Calculations on Ti2CuAl(110) surface (Pmmm) (9.2 Å film) with r²SCAN yield a work function φ of 4.35 eV.
Calculations on Heusler VMn2Al(110) surface (Fm-3m) (4.1 Å film) with r²SCAN (remark: doubtful) yield a work function φ of 4.51 eV.
With GGA-PBE, we obtain for BiRuO3(11-20) surface (R3c) (5.8 Å film) a work function φ of 4.28 eV.
Calculations on FeTi2S4(001) surface (C2/m) (10.0 Å film) with GGA-PBE (remark: doubtful) yield a work function φ of 4.81 eV.
With PBE+D3(BJ), we obtain for a freestanding sheet of CuSnO2 (P4mm) (2 layers) a work function φ of 5.12 eV.
Calculations on the (110) surface of MnFeNi2 (P4/mmm) (7.4 Å film) with GGA-PBE yield a work function φ of 4.41 eV.
Calculations on NaMnP(100) surface (P4/nmm) (11.1 Å film) with GGA-PBE yield a work function φ of 3.23 eV.
With r²SCAN+rVV10, we obtain for HfTiN2(110) surface (P4/mmm) (8.7 Å film) a work function φ of 2.16 eV.
Calculations on a (110) film of Mn2PdNi (about 8 Å thick (on the ordered crystal's own axes), with V for the outermost Mn) with GGA-PBE yield a work function φ of 4.21 eV.
Calculations on AuCu3Sn4(10-10) surface (P-3m1) (3.7 Å film) with GGA-PBE yield a work function φ of 4.32 eV.
Calculations on a (100) thin film of AlSb (about 14 Å thick, with P for the outermost Sb) with PW91 yield a work function φ of 4.40 eV.
With HSE06+D3(BJ), we obtain for trigonal Te(10-11) surface (11.6 Å film) a work function φ of 4.73 eV. Measurements on Te (A8, P3121) find a work function of 4.76 eV (photoelectric).
With r²SCAN+rVV10, we obtain for a sheet of TaTe2 (R-3m) (3 layers) a work function φ of 4.54 eV.
With RPBE, we obtain for WSiGe(010) surface (Cmmm) (11.9 Å film) a work function φ of 4.27 eV.
With r²SCAN, we obtain for ZrNiAl(10-10) surface (P-62m) (11.9 Å film) a work function φ of 3.72 eV.
With GGA-PBEsol, we obtain for a (11-20) film of Bi (about 9 Å thick, with Sb for the outermost Bi) a work function φ of 4.47 eV.